- Si2H6* + I* → SiH3SiH2* + HI* over the Mo/Si-terminated (110) face of tetragonal MoSi2: optB88-vdW//rev-vdW-DF2 (remark: not checked against measurements; an adsorbate has partly split) reaction energy (each species adsorbed separately) 0.99 eV
- surface step MoBr2* + H* ⟶ MoBr* + HBr* on Mo5Si3(110) terminated by Si: optB88-vdW//rev-vdW-DF2 (remark: this method puts whole depositions too far uphill) reaction energy (each species adsorbed separately) 2.48 eV
- elementary reaction CH2CCHCCH* → CH2CCHC* + CH* on the Sc–Si termination of ScSi(010) (indices for a cell with c < a < b): optB88-vdW//rev-vdW-DF2 (remark: not checked against measurements) reaction energy (each species adsorbed separately) 0.40 eV
- surface reaction SiCl2F2(a) → SiClF2(a) + Cl(a) on the Si termination of HfSi(210) (unit cell axes b < c < a): optB88-vdW//rev-vdW-DF2 (remark: not checked against measurements) reaction energy (each species adsorbed separately) -1.81 eV
- dissociation step *CHOH → *CH + *OH on the (100) facet of Ir: r²SCAN+rVV10//rev-vdW-DF2 (remark: not checked against measurements) reaction energy (each species adsorbed separately) -1.03 eV
- P-doped silica glass (PSG, atomic P/Si = 1/8, Si32P4O74 supercell), reaction P-O + CH3OH → P-OCH3 + H-O of one molecule with one P-O bond, at one 1.59 Å bond picked for a low transition state, with the attacked P bonded to 4 O, and the leaving O to 1 P and 1 Si at an angle of 136° to the bond: r²SCAN on r²SCAN+rVV10 geometries (remark: the same calculation in r2SCAN+rVV10 missed its lab check on reaction energies; the glass is a bond-switching model) reaction energy (from the free gas and the empty glass, negative if favourable) -0.49 eV
- amorphous SiO2 of low density, reaction Si-O + HCl → Si-Cl + H-O of one molecule with one Si-O bond, at one 1.62 Å bond picked for a low transition state, with the attacked Si bonded to 4 O, and the leaving O to 2 Si at an angle of 129° to the bond: PBE0-D3(BJ) on r²SCAN+rVV10 geometries (remark: the same calculation in r2SCAN+rVV10 missed its lab check on reaction energies; the glass is a bond-switching model; the attacked bond doesn't fully break) reaction energy (from the free gas and the empty glass, negative if favourable) 0.48 eV
- H–H bond breaking (H2* → 2 H*) on Mo(321) at an acac precoverage of 2.4 per nm², 1.67 nm² cell, acac: acetylacetonate: rev-vdW-DF2 (remark: not checked against measurements; it may split as it lands) reaction energy (each species adsorbed separately) -1.14 eV
- bare ZrN(100), etch step *Zr + *NH2 + HBr(g) → *Zr-Br + NH3(g) (HBr turning NH2 into NH3; once the site has reacted with 2 HBr), 1.36 nm² cell: RPBE//r²SCAN+rVV10 (remark: not checked against measurements; other bonds change too) reaction energy (from the separated reactants to the separated products) -1.34 eV
- loss of one O atom from adsorbed CH2C(O)CHCC to the surface, forming CH2CCHCC* and O*, on Al-terminated NiAl(100): rev-vdW-DF2 (remark: not checked against measurements) reaction energy (each species adsorbed separately) -0.19 eV
- the reaction H2O* → OH* + H* on Ru(10-15) precovered with 1.8 (EtCp) per nm², 1.69 nm² cell: optB88-vdW//rev-vdW-DF2 (remark: not checked against measurements) reaction energy (each species adsorbed separately) -0.84 eV
- the reaction BOC(CF3)(CHC(CF3)(O))* → hfac* + B* on Rh(100), hfac: hexafluoroacetylacetonate: RPBE//rev-vdW-DF2 (remark: not checked against measurements) reaction energy (each species adsorbed separately) 0.08 eV
- step Al(N(CH3)2)* → Al* + N(CH3)2* on the (110) face of RuAl, Al/Ru-terminated: optB88-vdW//rev-vdW-DF2 (remark: this method puts whole depositions too far uphill) reaction energy (each species adsorbed separately) 0.40 eV
- CH3C(CH2)CH3(ads) → CH3C(CH)CH3(ads) + H(ads) on Al-terminated D023-ZrAl3(110): rev-vdW-DF2 (remark: not checked against measurements) reaction energy (each species adsorbed separately) 0.06 eV
- Al(CH3CH(CH2)CH3)2* → Al(CH3CH(CH2)CH3)* + CH3CH(CH2)CH3* on Al-terminated Ni2Al3(10-11): rev-vdW-DF2 (remark: this method puts whole depositions too far uphill) reaction energy (each species adsorbed separately) -0.65 eV
- mono-F-terminated Si(100)-(2×1) (one F bonded to each dimer atom), etch step F(g) → F (on the site's own Si), with the surface's Ge-Si (the named bond) parted (the first reaction of F• near the Si-Ge back bond of (*Ge)2(*SiF)SiF; Ge in place of two of the site's Si neighbours), 1.18 nm² cell: r²SCAN+rVV10 (remark: not checked against measurements; its electronic state is in doubt) reaction energy (from the separated reactants to the product) -3.91 eV
- amorphous Si2N2O with 1.7 NH2, 3.4 OH and 3.4 NH per nm², etch step (*NH)2(*O)Si(OH) + HF(g) + H2O(g) → (*NH)2(*O)SiF + H2O(g) + H2O(g) (HF replacing OH, with H2O as the proton's relay), at the Si that starts bonded to O at 1.62, O at 1.66, N at 1.70 and N at 1.73 Å, whose 1.62 Å bond breaks, 1.18 nm² cell: rev-vdW-DF2//r²SCAN+rVV10 (remark: not checked against measurements; its edge-sharing tetrahedra may be unusually reactive; one patch of a glass that a learned potential made; one site of one small amorphous model; the surface is metastable, as it has a lower form) reaction energy (from the separated reactants to the separated products) -0.25 eV, reaction energy (from the separated reactants to the adsorbed products, before desorption) -0.97 eV, desorption energy of both gaseous products 0.73 eV
- the reaction Ta(NH3)Cp(CO)3* → Ta(NH3)Cp(CO)2* + CO* on N-terminated ε-TaN(10-11): r²SCAN+rVV10//rev-vdW-DF2 (remark: this method puts whole depositions too far uphill; a bond is so stretched that an adsorbate may be little more than its pieces; a pose with a barely broken bond is lower) reaction energy (each species adsorbed separately) -0.99 eV
- glassy InGaZnO4, reaction In-O + HBr → In-Br + H-O of one molecule with one In-O bond, at one 2.2 Å bond picked as typical, with the attacked In bonded to 5 O, and the leaving O to 2 Zn and 2 In at angles of 103°, 104° and 105° to the bond: rev-vdW-DF2 on r²SCAN+rVV10 geometries (remark: the same calculation in r2SCAN+rVV10 missed its lab check on reaction energies; a learned potential made the glass; other bonds change too; the search is unsure in glasses with a metal; the molecule falls apart with no barrier) reaction energy (from the free gas and the empty glass, negative if favourable) 1.61 eV
- otherwise unpassivated GaAs(110) surface, reaction H* + H* → H2(g) (recombinative desorption) at two bonded surface atoms (Al-H and As-H), 1.35 nm² cell: HSE06-D3(BJ)//r²SCAN+rVV10 (remark: not checked against measurements) reaction energy (to the separated products) 0.35 eV, reaction energy (to the adsorbed products, before desorption) 0.20 eV, desorption energy of the gaseous product 0.15 eV
- F-terminated Si0.5Ge0.5(100)-(2×1) with one F per dimer atom, etch step (*Si)SiF3 + *Ge-F → *Si-*Ge + SiF4(g), where the two that stay were already bonded before the step (SiF4 leaving, with a neighbour's F; once the site has reacted with 2 F2), at the Si that starts bonded to F at 1.56, F at 1.58, F at 1.60 and Si at 2.33 Å, whose 2.33 Å bond breaks, 1.22 nm² cell: rev-vdW-DF2//r²SCAN+rVV10 (remark: not checked against measurements; may include the relief of strain in an etched pit; one random arrangement of the alloy) reaction energy (to the adsorbed products, before desorption) -0.04 eV
- hydroxylated α-phase Al2O3(0001) at 15.3 bridging OH per nm², reaction O-H* + O-Al(iBu)2* → (O)2Al(iBu)* + isobutane (later ligand exchange; following O-H* + Al(iBu)3 → O-Al(iBu)2* + isobutane; the grafted Al is bonded to one O and one OH of the surface), 1.37 nm² cell: HSE06-D3(BJ)//r²SCAN+rVV10 (remark: not checked against measurements) reaction energy (to the separated products) 0.41 eV, reaction energy (to the separated products, at the best site found) -1.44 eV, reaction energy (to the adsorbed products, before desorption) -0.05 eV, desorption energy of the gaseous product 0.46 eV
- reaction HI* → H* + I* on Si-terminated Mo3Si(110) precovered with 6.7 I per nm², 1.35 nm² cell: optB88-vdW//rev-vdW-DF2 (remark: not checked against measurements) reaction energy (each species adsorbed separately) -0.12 eV
- adsorbed CuCl splitting into Cu* and Cl* on the Al-terminated θ-CuAl2 (001) facet precovered with 5.5 Cu per nm², 1.46 nm² cell: optB88-vdW//rev-vdW-DF2 (remark: this method puts whole depositions too far uphill; an adsorbed state may be short-lived; the surface itself rearranges; the layer has a lower arrangement that the search missed) reaction energy (each species adsorbed separately) -0.59 eV
- ScF3(100) (5-fold-coordinated site), ligand transfer F* + BCl3 → Cl* + BFCl2, which hands Cl to a top Sc atom (originally bonded to 5 F; already with 1 Cl in place of as many F), 1.62 nm² cell: r²SCAN+rVV10 (remark: not checked against measurements; other bonds change too) reaction energy (from the separated reactants to the adsorbed products, before desorption) -0.66 eV
- reaction Hf(NH3)(Cp)* → Hf(NH2)(Cp)* + H* on Hf/N-terminated HfN(100): RPBE//rev-vdW-DF2 (remark: this method puts whole depositions too far uphill) reaction energy (each species adsorbed separately) -1.91 eV
- the reaction cyclo[CCHCH2CH2CHCHCH2CH]* + O* → cyclo[CCH2CH2CHCCHCH2CH]* + OH* on Pt(111): r²SCAN+rVV10//rev-vdW-DF2 (remark: not checked against measurements) reaction energy (each species adsorbed separately) -0.18 eV
- glassy As2Se3, reaction Se-Se + HCl → Se-Cl + H-Se of one molecule with one Se-Se bond, mean over 2 typical bonds: PBE0-D3(BJ) on r²SCAN+rVV10 geometries (remark: the same calculation in r2SCAN+rVV10 missed its lab check on reaction energies; a learned potential made the glass; many such bonds gave no path; includes a settling of the glass itself; at some sites it includes a settling of the glass itself) reaction energy (from the free gas and the empty glass, negative if favourable) 0.54 eV
- the reaction Si2H6* → 2 SiH3* on Ni-terminated δ-Ni2Si(100) (axes b < a < c) precovered with 2.9 CH2CHCH2 per nm², 1.05 nm² cell: rev-vdW-DF2 (remark: not checked against measurements; the layer rearranges into a higher form than its reference, and a lower one may exist; it may split as it lands) reaction energy (each species adsorbed separately) -0.51 eV
- surface reaction SiHC(CH3)(NCH3)2_ads → SiC(CH3)(NCH3)2_ads + H_ads on single-crystal Ni(111): r²SCAN+rVV10//rev-vdW-DF2 (remark: not checked against measurements) reaction energy (each species adsorbed separately) 0.11 eV
- Ge(111) with one H on each top Ge atom, etch step (*Ge)GeF3 + H(g) → *Ge• + GeHF3(g) (H• breaking the last Ge-Ge back bond), 1.25 nm² cell: HSE06-D3(BJ)//r²SCAN+rVV10 (remark: not checked against measurements) reaction energy (from the separated reactants to the separated products) -0.61 eV, reaction energy (from the separated reactants to the adsorbed products, before desorption) -0.94 eV, desorption energy of the gaseous product 0.33 eV
- reaction Al(Me-amd)(CH3)* → Al(CH3)* + Me-amd* on Al/Cu-terminated η2-CuAl(001) (axes b < c < a), Me-amd: N,N'-dimethylacetamidinate: r²SCAN+rVV10//rev-vdW-DF2 (remark: this method puts whole depositions too far uphill) reaction energy (each species adsorbed separately) 0.66 eV